Simulation summary

HfRh<sub>3</sub>Zn<sub>2</sub> (P-3m1) by DFT (r2SCAN) => formation energy -0.77 eV/atom
MgAgGa<sub>3</sub> (P2<sub>1</sub>/m) by DFT (r2SCAN) => formation energy -0.05 eV/atom
BaPd<sub>4</sub>SbAs<sub>2</sub> (P4/mmm) by DFT (r2SCAN) => formation energy -0.65 eV/atom
SrCa<sub>2</sub>PbS<sub>4</sub> (Imma) by r2SCAN+rVV10 => formation energy -2.02 eV/atom
V<sub>4</sub>W<sub>2</sub>Al<sub>3</sub> (P-1) by DFT (r2SCAN) => formation energy -0.17 eV/atom
In4(P2S6)3 (P21/c) by r2SCAN+rVV10 => formation energy -0.49 eV/atom
Rb2Pd3HfS6 (Fmmm) by DFT (r2SCAN) => formation energy -1.17 eV/atom
SrLa<sub>3</sub>Fe<sub>4</sub>O<sub>12</sub> (Pm) by r2SCAN+U => formation energy -2.69 eV/atom
AuNbS3 (Cmcm) by DFT (r2SCAN) => formation energy -0.73 eV/atom
Rh<sub>4</sub>IrIn<sub>5</sub> (P4/mmm) by DFT (r2SCAN) => formation energy -0.45 eV/atom
ScZrNi4Ga2 (P-6m2) by DFT (r2SCAN) => formation energy -0.59 eV/atom
Ca<sub>7</sub>In<sub>3</sub>O<sub>2</sub> (Cmmm) by DFT (r2SCAN) => formation energy -1.41 eV/atom
AmNbO4 (P2/c) by DFT (r2SCAN) => formation energy -3.18 eV/atom
Y<sub>6</sub>Mg<sub>23</sub>Pt (Fm-3m) by DFT (r2SCAN) => formation energy -0.17 eV/atom
Ba<sub>5</sub>Pd<sub>2</sub>Sn (I4/mcm) by DFT (r2SCAN) => formation energy -0.58 eV/atom
SrCl<sub>2</sub>·H<sub>2</sub>O (Pnma) by DFT (r2SCAN) => formation energy -1.97 eV/atom; vs measured: formation enthalpy -1136.8 kJ/mol for SrCl2(H2O)1 (298 K)